Calculated properties

1. Al6NiRhCo4 (Imm2, no. 44), ε_[001] = +1%, uniaxial: DFT-r2SCAN (remark: doubtful) energy difference ΔE with respect to the unstrained lattice 0.963 meV atom⁻¹, σ (uniaxial, tension positive) 2.781 GPa
2. Al5Zn3Sr2 (P-4m2, no. 115), +3% biaxial strain parallel to (110): PET-OMAD-S (machine-learned potential) energy difference ΔE with respect to the unstrained lattice 11.76 meV atom⁻¹, average in-plane stress (tensile positive) 2.920 GPa
3. NiPdPt2Co2 (P4mm, no. 99), +1.5% equibiaxial strain in (001), other strain components zero: DFT-PBEsol (remark: doubtful) energy difference ΔE with respect to the unstrained lattice 9.372 meV atom⁻¹
4. Nb2MoRu4Ag (P4/mmm), -3% biaxial strain in the (001) plane, other dimensions held: MACE-MPA-0 (machine-learned potential) (remark: doubtful: it relaxed to a cell whose proportions differ from the given one's by over 8%) energy difference ΔE with respect to the unstrained lattice 48.64 meV atom⁻¹, average in-plane stress (tensile positive) -17.95 GPa
5. Ge7Si (P-4m2, no. 115), -2.4% equibiaxial strain in (001), other strain components zero: DFT-PBEsol energy difference ΔE with respect to the unstrained lattice 14.61 meV atom⁻¹, average in-plane stress (tensile positive) -4.559 GPa
6. SnGe4Si7 (P3m1, no. 156), +3% equibiaxial strain in (0001), other strain components zero: PET-OMat-S (machine-learned potential) energy difference ΔE with respect to the unstrained lattice 20.57 meV atom⁻¹, average in-plane stress (tensile positive) 4.519 GPa
7. InHg2CuS4 (Cm, no. 8), -3.6% biaxial strain parallel to (100): DFT-PBEsol energy difference ΔE with respect to the unstrained lattice 19.62 meV atom⁻¹, average in-plane stress (tensile positive) -3.749 GPa
8. Hg2Mg2SSe3 (R3m, no. 160), ε_[1-100] = -1.5%, uniaxial: DFT-r2SCAN energy difference ΔE with respect to the unstrained lattice 0.842 meV atom⁻¹, σ (uniaxial, tension positive) -0.640 GPa